water-induced Ge–H bond rupture in GeH(SiH3)(OH)–H, a cluster model for SiGe, in aqueous solution, 3 further explicit waters, in pure water, direct path with no adduct | DLPNO-CCSD(T)/CBS//B3LYP-D4 plus ωB97M-V/SMD solvation (remark: this method missed its lab check) | free energy of the pre-reaction complex with respect to the isolated reactants at 25 °C: 19.1 kJ/mol | Gibbs energy of the activated complex minus that of the isolated reactants at 25 °C (Ge–O formation and Ge–H rupture with 3-fold hydrogen transfer): 181.5 kJ/mol | relative Gibbs energy of the post-reaction complex (25 °C, separated reactants as zero): 0.0 kJ/mol
interstitial H in the Cu(110) subsurface, 1.8 H atoms/nm², most stable site 2.15 to 4.3 Å deep | BEEF-vdW on rescaled rev-vdW-DF2 geometries (remark: the same calculation in rev-vdW-DF2 missed its lab check on pure metals) | dissolution energy of hydrogen (reference: 0.5 H2 gas, negative means exothermic): 0.69 eV | energy difference ΔE with respect to H at the surface adsorption site: 0.58 eV
cleavage of the germanium–hydrogen bond by aqueous F⁻ in germanium modeled as a GeH(GeH3)2–H cluster, no further explicit waters, etchant at 1 mol/L, direct path with no adduct | ωB97M-V/C-PCM//B3LYP-D4 (remark: this method missed its lab check; rough, as its top isn't a saddle; with so few waters the separated reactants lie too high, so the etchant seems too reactive; ωB97M-V's barriers for Ge and SiGe are far above those from measured etch rates) | Δ‡G at 25 °C (greatest increase from the reactants or any preceding local minimum): 114.3 kJ/mol | log₁₀(k_TST/s⁻¹) per bond (25 °C, [etchant] = 1 M): -7.2
Si2ON2 in Cmc21, Au on Si's site | r²SCAN (remark: this charge state isn't settled) | QTAIM charge of the Au atom with the defect in the +1 charge state: 1.15 e
isolated system of one neutral vanadium atom and one neutral tellurium atom, lowest electronic state found, relative to the separate atoms | scalar-relativistic Hartree-Fock (remark: not checked against measurements) | two-body interaction energy at 1.3 Å separation: 53.53 eV | two-body interaction energy at 1.4 Å separation: 36.51 eV | two-body interaction energy at 1.5 Å separation: 24.96 eV | two-body interaction energy at 1.6 Å separation: 17.19 eV | two-body interaction energy at 1.8 Å separation: 7.248 eV | two-body interaction energy at 2 Å separation: 2.373 eV
wurtzite GaN with Ca on 4.17% of the cation sites and Zr on 4.17% of the cation sites, stress-free, one quasi-random Ga44Ca2Zr2N48 cell, single domain | r²SCAN (remark: the same calculation in r2SCAN+rVV10 missed its lab check) | d33: 3.9 pm/V | d31: -1.8 pm/V | d15: -3.3 pm/V | d33,f with in-plane substrate clamping, along c: 2.82 pm/V
an extra Cu atom in amorphous MoN, relaxed from the largest voids, mean over sites | RPBE on r²SCAN geometries (remark: the same calculation in r2SCAN missed its lab check; a learned potential made the glass; some hops end in hardly any well; single hops understate the barrier to diffusion) | minimum single-hop barrier: 0.83 eV | E_sol at the saddle point of the easiest hop, referenced to bulk Cu: 1.94 eV
tetragonal Al3Ti intermetallic in I4/mmm, tetragonal, freestanding [100]-oriented nanowire, 0.46 nm in diameter,, D022 structure, 4 atoms per repeat, as Al3Ti | PBEsol on rescaled r²SCAN geometries (remark: functionals differ widely on its moments) | DOS at E_F: 1.27 states/(eV atom)
gaseous tetrakis(tert-butoxo)titanium (Ti(OtBu)4), C atom (bonded to 3 H and C; one of 12 alike), isolated molecule | HSE06 ΔSCF on r²SCAN+rVV10 geometries | C 1s BE (vs. E_vac, one-point calibration to experiment): 290.07 eV | XPS chemical shift of C 1s vs. C bonded to 4 H in CH4(g): -0.77 eV
an isolated pair of neutral Be and Ta atoms, lowest electronic state found, relative to the separate atoms | scalar-relativistic Hartree-Fock (remark: not checked against measurements; lacks spin-orbit coupling, which matters here) | two-body interaction energy at 0.7 Å separation: 160.9 eV | two-body interaction energy at 0.8 Å separation: 99.09 eV | two-body interaction energy at 0.9 Å separation: 61.68 eV | two-body interaction energy at 1 Å separation: 39.00 eV | two-body interaction energy at 1.1 Å separation: 25.37 eV | two-body interaction energy at 1.2 Å separation: 17.20 eV
4H-SiC in P6_3mc, hexagonal, C self-interstitial next to P on the C site, 4H polytype, charge -1, on the C site with 4 Si at 1.88 to 1.90 Å, atom: Si with 3 C at 1.79 to 1.87 Å and 1 P at 2.16 Å, 2.2 Å from the defect | HSE06 ΔSCF on r²SCAN geometries (remark: such values missed their lab check; the frozen core may make Si's shifts 10 to 20% too large) | Si 2p BE shift referenced to the same crystallographic site in the pristine host: -0.94 eV | Si 2p XPS chemical shift vs. the mean of all silicon sites in the defect-free crystal: -0.92 eV
cubic C in Fd-3m, cubic, Au(i) migration, path: the lowest for long-range travel, charge +1 | HSE (remark: the same calculation in r2SCAN missed its lab check) | activation volume for migration (positive when the barrier increases with pressure): 0.7 Å3 | rate of change of the diffusion barrier with equibiaxial tensile strain in the (001) plane, lowest value over orientations: -150 meV/% | rate of change of the diffusion barrier with equibiaxial tensile strain in the (001) plane, highest value over orientations: 156 meV/% | min. dE_m/dε over orientations (uniaxial stress ∥ [110], tensile ε > 0): -159 meV/% | largest (most positive) strain coefficient of the migration energy among orientations, under uniaxial tension along [110]: 314 meV/%
amorphous SiO2 with 1.4 free OH per nm², etch step (*O)3Si(OH) + HF(g) + HF(g) → (*O)3SiF + HF(g) + H2O(g) (HF replacing OH, with a second HF as the proton's relay), at the Si that starts bonded to O at 1.62, O at 1.63, O at 1.65 and O at 1.66 Å, whose 1.62 Å bond breaks, 1.45 nm² cell | RPBE//r²SCAN+rVV10 (remark: r2SCAN+rVV10 missed its lab check on barriers; a higher saddle may lie on the way; one patch of a glass that a learned potential made; one site of one small amorphous model; the surface is metastable, as it has a lower form) | activation barrier relative to the adsorbed reactants: 0.85 eV | transition-state energy relative to the separated reactants: 0.20 eV | E(TS) − E(adsorbed products): 0.68 eV | effective activation energy E_a,eff (largest rise from any state to any subsequent state, desorption included): 0.99 eV
fluorinated β-Ga2O3(010) with 11.6×10¹⁴ F/cm², ligand transfer F* + AlCl(CH3)2 → Cl* + AlF(CH3)2, which hands Cl to a top Ga atom (originally bonded to 3 F and 2 O; already with 1 Cl in place of as many F), 1.37 nm² cell | ωB97M-V//r²SCAN+rVV10 (remark: r2SCAN+rVV10 missed its lab check on barriers; a higher saddle may lie on the way; other bonds change too; the surface is metastable, as it has a lower form) | reverse reaction barrier with the products still adsorbed: 0.33 eV
pristine Mo(110), (dimethylamino)dimethyl(3,3,3-trifluoropropyl)silane adsorbed, 1.12 nm² cell, gas at 10 Pa | transition-state theory on rev-vdW-DF2//r²SCAN+rVV10 (remark: this method missed its lab check on desorption) | log10(equilibrium coverage) of the molecularly adsorbed species at 250 °C, as a fraction of sites and with reactions neglected: -4.3
decomposition of CH3NCH2* into CH3NCH* and H* over Si/Ti-terminated TiSi2(131) in the C54 phase (lattice constants ordered a < b < c) | harmonic transition-state theory on rev-vdW-DF2 (remark: this method missed its lab check on barriers) | base-10 logarithm of the forward reaction rate constant in s⁻¹ at 200 °C: 8.6 | base-10 logarithm of the forward reaction rate constant in s⁻¹ at 300 °C: 9.5 | base-10 logarithm of the forward reaction rate constant in s⁻¹ at 400 °C: 10.1 | log10 of the reverse rate constant in s⁻¹ at 300 °C, per site at unit coverages: 9.2 | log10 of the reactive sticking coefficient at 300 °C: 0.0